First-principles data

Crystal  Symmetry  Case  Method  Result
Ga1 K1 Pb1 S4  I-4  in the unit cell of KGaSnS4  DFT-PBEsol  bulk modulus B 19 GPa
Al2 N1 P1 Sn6  C2/m  -  DFT-HSE06  average volume per atom 21.9 A^3/atom